* YBrClI (P-1), -1% [010] uniaxial strain: HSE06+D3(BJ) theoretical E$_{g}$ 3.50 eV
* MnFe4Co2Pt (I4/mmm), on the lattice of MnFe4Co2Ni: r²SCAN theoretical E$_{g}$ 0.00 eV
* Mo$_{3}$Te$_{4}$ (R-3), -1% [0001] uniaxial strain: TM theoretical E$_{g}$ 0.00 eV [observed: unstrained Mo3Te4 (hR15, R-3): band gap 0 eV (a metal, no gap)]
* TiHfMn4 (P-3m1): HSE06 theoretical E$_{g}$ 0.00 eV